Calculated properties

r²SCAN+rVV10 predicts that BaLiSb (P63/mmc) (at 300 K) has a cutoff frequency for 50% of the phonon heat transport of 54 cm^-1 and a cutoff frequency for 90% of the phonon heat transport of 86 cm^-1.
DFT (r2SCAN) predicts that Eu7Cl2F12 (P-6) (at 300 K) has a cutoff frequency for 50% of the phonon heat transport of 32 cm^-1 and a cutoff frequency for 90% of the phonon heat transport of 101 cm^-1.
r²SCAN+rVV10 predicts that Bi2CaBa2 (Cmc21) (at 600 K) has a cutoff frequency for 50% of the phonon heat transport of 24 cm^-1 and a cutoff frequency for 90% of the phonon heat transport of 56 cm^-1.
r²SCAN+rVV10 gives Ga2SeS2 (I41md) (at 300 K) a cutoff frequency for 50% of the phonon heat transport of 29 cm^-1 and a cutoff frequency for 90% of the phonon heat transport of 138 cm^-1.
DFT (r2SCAN) gives CuFeCr4S8 (F-43m) (at 300 K) a cutoff frequency for 50% of the phonon heat transport of 56 cm^-1 and a cutoff frequency for 90% of the phonon heat transport of 145 cm^-1.
r²SCAN+rVV10 gives Hg2Ge2As3P (C2) (at 600 K) a cutoff frequency for 50% of the phonon heat transport of 35 cm^-1 and a cutoff frequency for 90% of the phonon heat transport of 114 cm^-1.
r²SCAN+rVV10 gives Mg5Te4S (I-4m2) (at 300 K) a cutoff frequency for 50% of the phonon heat transport of 36 cm^-1 and a cutoff frequency for 90% of the phonon heat transport of 78 cm^-1.
r²SCAN+rVV10 gives Cs2HgO2 (I4/mmm) (at 300 K) a cutoff frequency for 50% of the phonon heat transport of 35 cm^-1 and a cutoff frequency for 90% of the phonon heat transport of 80 cm^-1.
DFT (r2SCAN) gives TiW7 (Im-3m) (at 300 K) a cutoff frequency for 50% of the phonon heat transport of 102 cm^-1 and a cutoff frequency for 90% of the phonon heat transport of 165 cm^-1.
r²SCAN+rVV10 gives MnGeS3 (P21/c) (at 300 K) a cutoff frequency for 50% of the phonon heat transport of 42 cm^-1 and a cutoff frequency for 90% of the phonon heat transport of 129 cm^-1.
r²SCAN+U predicts that V2MnBaLi2O8 (P-3) (at 300 K) has a cutoff frequency for 50% of the phonon heat transport of 55 cm^-1 and a cutoff frequency for 90% of the phonon heat transport of 232 cm^-1.
DFT (r2SCAN) predicts that HfOS (P213) (at 600 K) has a cutoff frequency for 50% of the phonon heat transport of 61 cm^-1 and a cutoff frequency for 90% of the phonon heat transport of 156 cm^-1.